Calculated properties

With DFT (r2SCAN), we obtain for strontium aluminum silicide (SrAlSi2) (No. 164) an absorptive part of the interband relative permittivity at 3 eV of 19 and an absorptive part of the interband relative permittivity at 5 eV of 9.9.
With DFT (r2SCAN), we obtain for the Ho-Co-Ga compound Ho4Co3Ga16 (No. 123) an absorptive part of the interband relative permittivity at 0.5 eV of 34, an absorptive part of the interband relative permittivity at 0.75 eV of 31, an absorptive part of the interband relative permittivity at 1 eV of 41, an absorptive part of the interband relative permittivity at 1.25 eV of 38, an absorptive part of the interband relative permittivity at 1.5 eV of 37 and an absorptive part of the interband relative permittivity at 2 eV of 30.